Computed values

MgO (Fm-3m), Li on Mg's site next to a vacancy of Mg, charge -1, spin 1, about C2v symmetry, nucleus: Mg with 6 O at 2.02 to 2.20 Å, 2.2 Å from the atom with the most spin, mean of 2 alike | DD-PBE0 on HSE06 geometries | C_Q(²⁵Mg) 7.03 MHz | spin density integrated over the atom's Voronoi cell 0.013 electrons